DFT results

zinc silicide Zn5Si (P-62m) by DFT-r2SCAN -> average DOS within approximately ±0.2 eV of the Fermi level 0.287 states/eV per atom, polarization-averaged intraband plasma energy 8.287 eV, basal-plane Drude plasma energy ħω_p 7.652 eV, Drude plasma frequency for light polarized along c 9.430 eV, (ρλ)_avg over directions 8.688 10⁻¹⁶ Ω m², in-plane ρλ product 9.888 10⁻¹⁶ Ω m²
Hf3Sn (Pm-3n) by rev-vdW-DF2 -> average DOS within approximately ±0.2 eV of the Fermi level 1.232 states/eV per atom, VRH shear modulus G 38.48 GPa, Hill Young's modulus EH 104.0 GPa, C11 226.6 GPa, C12 61.41 GPa, C44 21.78 GPa
RuRhZnSn intermetallic (F-43m) by WC -> average DOS within approximately ±0.2 eV of the Fermi level 0.308 states/eV per atom, average Fermi velocity 7.334 10⁵ m/s
Hf2Ir intermetallic (I4/mcm) by DFT-r2SCAN -> average DOS within approximately ±0.2 eV of the Fermi level 0.818 states/eV per atom
Pt3Rh intermetallic (P-6m2) by DFT-PBEsol -> average DOS within approximately ±0.2 eV of the Fermi level 1.846 states/eV per atom, average Fermi velocity 2.978 10⁵ m/s, polarization-averaged intraband plasma energy 6.365 eV, basal-plane Drude plasma energy ħω_p 6.938 eV, Drude plasma frequency for light polarized along c 5.026 eV, (ρλ)_avg over directions 4.865 10⁻¹⁶ Ω m²
Ag2Au3Zn intermetallic (P4/mmm) by MS-B86bl -> average DOS within approximately ±0.2 eV of the Fermi level 0.272 states/eV per atom
Ag8CuNi (Cmmm), +3% biaxial strain in the (001) plane, other dimensions held by DFT-r2SCAN -> average DOS within approximately ±0.2 eV of the Fermi level 0.311 states/eV per atom, strain energy 19.37 meV per atom, average of the two in-plane principal stresses (tension taken as positive) 5.931 GPa
BaCaCuAl intermetallic (R3m), cell parameters taken from BaCaCuGa by r²SCAN+rVV10 -> average DOS within approximately ±0.2 eV of the Fermi level 0.817 states/eV per atom, average Fermi velocity 3.290 10⁵ m/s
MoAu5 intermetallic (Cmmm) by DFT-PBEsol (remark: not the ground state; doubtful: two programs disagree under PBEsol) -> average DOS within approximately ±0.2 eV of the Fermi level 0.813 states/eV per atom
RuRh3 intermetallic (Pmmm) by DFT-r2SCAN -> average DOS within approximately ±0.2 eV of the Fermi level 1.143 states/eV per atom, VRH shear modulus G 181.3 GPa, Hill Young's modulus EH 451.9 GPa, Poisson's ratio (Voigt–Reuss–Hill average) 0.246, polycrystalline longitudinal sound velocity 6.588 km s⁻¹, transverse acoustic velocity vT in polycrystalline form 3.822 km s⁻¹
barium platinum arsenide BaPt2As (I-42d), under 1 GPa by DFT-HSE06 (remark: doubtful) -> average DOS within approximately ±0.2 eV of the Fermi level 0.203 states/eV per atom
molybdenum gallium carbide Mo2GaC (P6_3/mmc), cell parameters taken from Hf2GaC by DFT-r2SCAN -> average DOS within approximately ±0.2 eV of the Fermi level 0.773 states/eV per atom
MgGa intermetallic (R-3m) by PBEsol+SOC -> average DOS within approximately ±0.2 eV of the Fermi level 0.361 states/eV per atom, average Fermi velocity 11.78 10⁵ m/s
A15 Nb3Au, (111) biaxial strain, ε = -1.5% by DFT-HSE06 -> average DOS within approximately ±0.2 eV of the Fermi level 1.158 states/eV per atom, strain energy 2.097 meV per atom, average of the two in-plane principal stresses (tension taken as positive) -2.362 GPa
Y3ScO (Pm-3m) by LDA (VWN) -> average DOS within approximately ±0.2 eV of the Fermi level 1.238 states/eV per atom
TiLi2 intermetallic (P6/mmm) by optB86b-vdW+SOC -> average DOS within approximately ±0.2 eV of the Fermi level 0.899 states/eV per atom
copper mercury lead sulfide Cu2HgPbS4 (I-42m), (001) biaxial strain, ε = +2% by mBEEF -> average DOS within approximately ±0.2 eV of the Fermi level 0.226 states/eV per atom, strain energy 2.383 meV per atom, average of the two in-plane principal stresses (tension taken as positive) 1.109 GPa
BaAu2In (R-3m) by DFT (LDA) -> average DOS within approximately ±0.2 eV of the Fermi level 0.527 states/eV per atom, average Fermi velocity 6.508 10⁵ m/s
beta-zirconium monosilicide by SOGGA -> average DOS within approximately ±0.2 eV of the Fermi level 0.280 states/eV per atom, average Fermi velocity 5.031 10⁵ m/s
ordered TlAl0.5Ga0.5S2 (I-42m) by rMS-RPBEl -> average DOS within approximately ±0.2 eV of the Fermi level 0.111 states/eV per atom
Ti3Sn intermetallic (Pm-3m), +1% strain applied along the [111] axis by rSCAN -> average DOS within approximately ±0.2 eV of the Fermi level 1.243 states/eV per atom
Pt2AsTe (P-6m2) by SCAN -> average DOS within approximately ±0.2 eV of the Fermi level 0.604 states/eV per atom, average Fermi velocity 5.579 10⁵ m/s
strontium gold germanide SrAuGe3 (I4mm) by rSCAN -> average DOS within approximately ±0.2 eV of the Fermi level 0.228 states/eV per atom
niobium carbide Nb3C2 (P-3m1) by r²SCAN+SOC -> average DOS within approximately ±0.2 eV of the Fermi level 0.517 states/eV per atom